Simulation summary

Q: What does r²SCAN give for a (110)-oriented surface of Li2AuGa in #216 (6.5 Å film)?
A: The nearest-neighbor distance averaged over all atoms is 2.580 Å, the film thickness t from the outermost nuclear positions is 4.782 Å and the shortest interatomic contact is 2.497 Å.

Q: What does PBE+D3(BJ) give for a sheet of 2H-CdI2 in P-3m1 (2 layers)?
A: The nearest-neighbor distance averaged over all atoms is 3.002 Å, the vertical distance between the top and bottom atoms is 10.33 Å and the average interlayer distance d is 6.854 Å.

Q: What does GGA-PBE give for a (010)-oriented surface of ZrTiNbN3 in #44 (4.4 Å film)?
A: The nearest-neighbor distance averaged over all atoms is 2.158 Å, the film thickness t from the outermost nuclear positions is 2.578 Å and the shortest interatomic contact is 2.151 Å.

Q: What does GGA-PBE give for a (11-20) film of In2PSb (about 8 Å thick (on the ordered crystal's own axes), with As for the outermost P)?
A: The nearest-neighbor distance averaged over all atoms is 2.794 Å, the vertical distance between the top and bottom atoms is 6.581 Å and the substituent–host NN distance in the slab is 2.676 Å.

Q: What does GGA-PBEsol give for a (10-10)-oriented surface of diniobium carbide in #164 (13.5 Å film)?
A: The nearest-neighbor distance averaged over all atoms is 2.151 Å, the film thickness t from the outermost nuclear positions is 12.08 Å and the shortest interatomic contact is 2.090 Å.

Q: What does GGA-PBE give for the (100) surface of BaCuNiAs2 in I-4m2 (4.2 Å film)?
A: The nearest-neighbor distance averaged over all atoms is 2.493 Å, the film thickness t from the outermost nuclear positions is 4.255 Å and the shortest interatomic contact is 2.311 Å.

Task: estimate the r²SCAN result for a (010)-oriented surface of silver sulfide in #63 (6.9 Å film).
Answer: nearest-neighbor distance averaged over all atoms 2.403 Å, film thickness t from the outermost nuclear positions 6.690 Å and shortest interatomic contact 2.372 Å

Task: estimate the GGA-PBEsol result for a (10-10)-oriented surface of wurtzite gallium arsenide in #186 (6.9 Å film).
Answer: nearest-neighbor distance averaged over all atoms 2.421 Å, film thickness t from the outermost nuclear positions 5.190 Å and shortest interatomic contact 2.384 Å

Q: What does GGA-PBEsol give for a (10-10) film of Sc2In (about 9 Å thick, with Hf for the outermost Sc)?
A: The nearest-neighbor distance averaged over all atoms is 2.910 Å, the vertical distance between the top and bottom atoms is 7.263 Å and the substituent–host NN distance in the slab is 2.814 Å.

Task: estimate the GGA-PBEsol result for a (100)-oriented surface of Mo4Re in #12 (19.1 Å film).
Answer: nearest-neighbor distance averaged over all atoms 2.620 Å, film thickness t from the outermost nuclear positions 17.46 Å and shortest interatomic contact 2.499 Å

Task: estimate the GGA-PBE result for a (010)-oriented surface of PZT 50/50 in #38 (8.0 Å film).
Answer: nearest-neighbor distance averaged over all atoms 2.024 Å, film thickness t from the outermost nuclear positions 7.830 Å and shortest interatomic contact 1.752 Å

Q: What does GGA-PBE give for a (010)-oriented surface of SnGe2SeTe2 in #156 (6.3 Å film)?
A: The nearest-neighbor distance averaged over all atoms is 2.681 Å, the film thickness t from the outermost nuclear positions is 4.276 Å and the shortest interatomic contact is 2.357 Å.